{"compound": "Ca2Ni3AgSb4", "space_group": "P-4m2", "method": "DFT-r2SCAN", "volume-normalized absorption cross section of a small nanosphere in water (400–700 nm) [μm²/μm³]": 20, "volume-normalized absorption cross section of a small nanosphere in water (700–1350 nm) [μm²/μm³]": 8.5}